First-principles data

Within r2SCAN, Li2BeZnP2 (space group P4/nmm, No. 129) is found to have a calculated density of 2.86 g/cm^3, a decomposition energy (negative if stable) of 71 meV per atom and a cohesive energy (E_coh) of 3.12 eV per atom. Within phonons alone in PBEsol, at 300 K, MgNiH3 (space group Pm-3m, No. 221) is found to have an electron mean free path at 300 K of 14.0 nm. Within r2SCAN, Ba3Si2S (space group Cmmm) is found to have a V/N of 33 Å^3/atom. Ba4AgPbP (space group P4/mmm, No. 123) was studied in r2SCAN, where its calculated density equals 5.65 g/cm^3, its decomposition energy (negative if stable) equals 87 meV per atom, its cohesive energy (E_coh) equals 3.20 eV per atom and its DOS at E_F equals 0.26 per eV per atom.